DFT results

Calculations on the gas-phase reaction Hf(tBu)(OMe)3 → Hf(OMe)3 + tBu with PBE0-D3(BJ) yield an interatomic distance from hafnium to the carbon atom of the leaving ligand in the reactant of 2.235 Å, a Wiberg-Mayer bond order to the leaving group (total) of 0.75, a relaxed bond force constant k_relaxed for the bond that dissociates of 180 N/m, a Σq_Bader over the atoms of the leaving ligand, reactant state of -0.54 e and a D_e (frozen fragment geometries) of 308 kJ mol⁻¹.

Calculations on the gas-phase reaction Hf(vinyl)4 → Hf(vinyl)3 + vinyl with PBE0-D3(BJ) yield an interatomic distance from hafnium to the carbon atom of the leaving ligand in the reactant of 2.177 Å, a Wiberg-Mayer bond order to the leaving group (total) of 0.85, a relaxed bond force constant k_relaxed for the bond that dissociates of 182 N/m, a Σq_Bader over the atoms of the leaving ligand, reactant state of -0.57 e and a D_e (frozen fragment geometries) of 402 kJ mol⁻¹.

With PBE0-D3(BJ), we obtain for the gas-phase reaction Hf(tBu)4 → Hf(tBu)3 + tBu an interatomic distance from hafnium to the carbon atom of the leaving ligand in the reactant of 2.238 Å, a Wiberg-Mayer bond order to the leaving group (total) of 0.78, a relaxed bond force constant k_relaxed for the bond that dissociates of 167 N/m, a Σq_Bader over the atoms of the leaving ligand, reactant state of -0.55 e and a D_e (frozen fragment geometries) of 339 kJ mol⁻¹.

Calculations on the gas-phase reaction HfMe3 → HfMe2 + Me with PBE0-D3(BJ) yield an interatomic distance from hafnium to the carbon atom of the leaving ligand in the reactant of 2.186 Å, a Wiberg-Mayer bond order to the leaving group (total) of 0.90, a relaxed bond force constant k_relaxed for the bond that dissociates of 192 N/m, a Σq_Bader over the atoms of the leaving ligand, reactant state of -0.59 e and a D_e (frozen fragment geometries) of 361 kJ mol⁻¹.

With PBE0-D3(BJ), we obtain for the gas-phase reaction Hf(tBu)(NMe2)3 → Hf(NMe2)3 + tBu an interatomic distance from hafnium to the carbon atom of the leaving ligand in the reactant of 2.266 Å, a Wiberg-Mayer bond order to the leaving group (total) of 0.70, a relaxed bond force constant k_relaxed for the bond that dissociates of 164 N/m, a Σq_Bader over the atoms of the leaving ligand, reactant state of -0.59 e and a D_e (frozen fragment geometries) of 321 kJ mol⁻¹.

With PBE0-D3(BJ), we obtain for the gas-phase reaction Hf(CF3)(OMe)3 → Hf(OMe)3 + CF3 an interatomic distance from hafnium to the carbon atom of the leaving ligand in the reactant of 2.308 Å, a Wiberg-Mayer bond order to the leaving group (total) of 0.68, a relaxed bond force constant k_relaxed for the bond that dissociates of 168 N/m, a Σq_Bader over the atoms of the leaving ligand, reactant state of -0.67 e and a D_e (frozen fragment geometries) of 364 kJ mol⁻¹.